crystal, space group, system, theory, remark, result
Al3Ga2Mg2(100) slab, "C2/m, No. 12", 9.4 Å thick layer, DFT-LDA, -, DOS within ~0.2 eV of EF 0.283 states/eV per atom
MnMgF4(001) slab, "C2/c, No. 15", 5.5 Å thick layer, HSE06 hybrid DFT, -, E_vac − E_CBM 2.20 eV
K2FrAs(110) slab, "Fm-3m, No. 225", 5.9 Å thick layer, mBEEF, -, E_vac − E_CBM 1.92 eV
Li2B2S5, "Cmcm, No. 63", "germanium-for-boron substitution, 1 in every 8 substituted", r2SCAN meta-GGA, -, substitution energy 1.84 eV
Ir3Cr, "Pm-3m, No. 221", "indium-for-chromium substitution, 1 in every 8 substituted", MACE-MPA-0 (machine-learned potential), -, substitution energy 1.16 eV
Ga3Pd2RhMg3, "P-62m, No. 189", "neutral magnesium vacancy, calculated in a cell of 27 atoms", HSE06 hybrid DFT, "doubtful: the cells may differ in a second way, such as a distortion that only some of them made, so their differences needn't come from the stated change", DOS within ~0.4 eV of EF 0.278 states/eV per atom
Pt8Ir(001) slab, "I4/mmm, No. 139", 3.9 Å thick layer, optPBE-vdW, doubtful: it includes the strain energy of another functional's geometry, surface energy 2.00 J/m^2
VNb2Ta2N5, "P-6m2, No. 187", "neutral vanadium on the tantalum site, calculated in a cell of 40 atoms", r2SCAN meta-GGA, -, mean radial shift ⟨Δr⟩ of the defect's first neighbours (negative if inward) -0.026 angstrom; greatest distance moved by any host atom 0.047 angstrom
PtCeBa2O6, "Fm-3m, No. 225", "neutral cerium vacancy, 40-site supercell, all Δμ = 0 relative to the elemental phases", SevenNet-l3i5+D3(BJ) (machine-learned potential), -, ΔEf 12.14 eV
In5NP2Sb2(11-20) slab, "R3m, No. 160", 4.2 Å thick layer, HSE06 hybrid DFT, -, valence band maximum below the vacuum level 5.60 eV
stillwellite-type lead borophosphate, -, "neutral oxygen self-interstitial, calculated in a cell of 24 atoms", r2SCAN meta-GGA, -, greatest distance moved by any host atom 0.740 angstrom
CoAuS2, "P63/mmc, No. 194", "iridium-for-cobalt substitution, 1 in every 8 substituted", r2SCAN meta-GGA, -, substitution energy 0.24 eV
RuMnCaGe2, "I-4m2, No. 119", -, DFT (PBEsol), -, net magnetization 0.52 μB/atom
ZnPd4Sr2Si3, "P-4m2, No. 115", "antimony-for-silicon substitution (4-fold site), 1 in every 12 substituted", PET-OMat-S (machine-learned potential), -, substitution energy -0.30 eV
Nb5Te, "Cmmm, No. 65", "neutral tellurium vacancy, supercell of 24 atoms, under niobium-rich conditions", SCAN, doubtful: it includes the strain energy of another functional's geometry, ΔEf 2.83 eV
Zr2HfCN2, "I4/mmm, No. 139", "silicon-for-carbon substitution, 1 in every 5 substituted", r2SCAN meta-GGA, -, a-axis lattice constant 3.287 angstrom; lattice constant c 14.02 angstrom; average distance from the dopant site to its 6 nearest neighbors 2.456 angstrom; relative change in mean atomic volume 3.283 %